DFT results

compound & space group & functional & computed band gap [eV] \\
\hline
PI₄Cl₃ & #2 & HSE & 2.01 \\
CsTl₄F₅ & #82 & an optimally tuned hybrid with spin-orbit coupling & 5.23 \\
Na₄SiO₄ (sodium orthosilicate) & #15 & r²SCAN & 3.86 \\
Sr₂HfO₄ & #64 & HSE & 5.53 \\